First-principles data

* NbMoN [P3m1], (11-20) surface, 4.6 Å film: WC (remark: doubtful: it includes the strain energy of another functional's geometry) surface energy 2.68 J/m²
* NdP₂Ru₂ [I4/mmm, No. 139]: GGA-PBEsol (remark: not the ground state) lattice constant a 4.009 Å, lattice constant c 9.998 Å, density 8.439 g/cm³, mean distance to the nearest neighbour 2.485 Å, shortest distance between two atoms 2.324 Å
* LiTl2GaF6 [P-3m1], neutral Ga-on-Tl antisite, 30-atom cell, from the pure elements: r²SCAN defect formation energy 1.05 eV
* HfN, (11-20) film, about 8 Å thick, with Ti for the outermost Hf: GGA-PBEsol density of states within about 0.2 eV of the Fermi level 0.407 states/eV per atom
* NbCoP [Pnma], (010) surface, 7.1 Å film: vdW-DF-cx density of states within about 0.2 eV of the Fermi level 0.965 states/eV per atom
* ordered Al<sub>0.5</sub>In<sub>0.5</sub>N [Cm]: r²SCAN volume 12.9 Å³ per atom
* YScPt<sub>4</sub>Al<sub>2</sub> [P-6m2], aluminum-site tin, 1 in 8: HSE substitution energy 0.88 eV
* Y<sub>3</sub>Co<sub>2</sub>Ni(110) slab [P4/mmm], 4.7 Å film: r²SCAN net moment 0.34 μB per atom